SiOCH model surface of methylated a-SiO<sub>2</sub> (2.8 Si-CH<sub>3</sub>/nm², 1.4 OH/nm²), pivalic acid adsorbed, 1.45 nm² cell | transition-state theory on rev-vdW-DF2//r²SCAN+rVV10 (remark: not checked against measurements; one patch of a glass that a learned potential made; the slab may have a lower form) | Arrhenius activation energy for molecular desorption (250 °C): 0.71 eV | log10(k<sub>des</sub>/s⁻¹) for molecular desorption at 150 °C: 9.1 | log10(k<sub>des</sub>/s⁻¹) for molecular desorption at 250 °C: 10.8 | log10(k<sub>des</sub>/s⁻¹) for molecular desorption at 350 °C: 11.9 | log10(k<sub>des</sub>/s⁻¹) for molecular desorption at 450 °C: 12.6
amorphous Si<sub>3</sub>N<sub>4</sub> with 4.3 NH<sub>2</sub> and 4.3 NH per 100 Å² of surface, (dimethylamino)dimethyl(3,3,3-trifluoropropyl)silane adsorbed, 1.16 nm² cell | transition-state theory on r²SCAN+rVV10 (remark: not checked against measurements; one patch of a glass that a learned potential made; the slab has a lower form) | Arrhenius activation energy for molecular desorption (250 °C): 0.79 eV | log10 of the attempt frequency for molecular desorption in s⁻¹ at 250 °C: 18.8 | log10(k<sub>des</sub>/s⁻¹) for molecular desorption at 150 °C: 9.4 | log10(k<sub>des</sub>/s⁻¹) for molecular desorption at 250 °C: 11.2 | log10(k<sub>des</sub>/s⁻¹) for molecular desorption at 350 °C: 12.4
amorphous Al<sub>2</sub>O<sub>3</sub> surface with an OH density of 7.2 nm⁻², MoCl5 adsorbed on a full inhibitor layer of methanesulfonic acid (bound by MeSO3H + OH* → CH3SO3* + H2O; 3.6 per nm²), less one molecule per cell,, 1.11 nm² cell | transition-state theory on optB88-vdW//r²SCAN+rVV10 (remark: not checked against measurements; one patch of a glass that a learned potential made; the adsorbed precursor has a lower state, perhaps behind a barrier; the slab has a lower form; with estimated vibrations) | Arrhenius activation energy for molecular desorption (400 °C): 1.19 eV | log10(k<sub>des</sub>/s⁻¹) for molecular desorption at 250 °C: 5.8 | log10(k<sub>des</sub>/s⁻¹) for molecular desorption at 400 °C: 8.4 | log10(k<sub>des</sub>/s⁻¹) for molecular desorption at 550 °C: 10.0
Ru(0001) (clean surface), 1-hexene adsorbed, 1.01 nm² cell | transition-state theory on optB88-vdW//r²SCAN+rVV10 (remark: not checked against measurements) | Arrhenius activation energy for molecular desorption (250 °C): 1.71 eV | log10(k<sub>des</sub>/s⁻¹) for molecular desorption at 150 °C: -1.1 | log10(k<sub>des</sub>/s⁻¹) for molecular desorption at 250 °C: 2.8 | log10(k<sub>des</sub>/s⁻¹) for molecular desorption at 350 °C: 5.4 | log10(k<sub>des</sub>/s⁻¹) for molecular desorption at 450 °C: 7.3